DFT results

GGA-PBEsol gives Li₄Co₃OF₈ (space group Cm) (under biaxial strain of +2% in the (100) plane) a net moment of 0.56 μB/atom. GGA-PBEsol predicts that Cu2Mn2AsSb (space group P4mm) (-1.2% uniaxial strain along [001]) (remark: not the ground state) has a net moment of 1.21 μB/atom.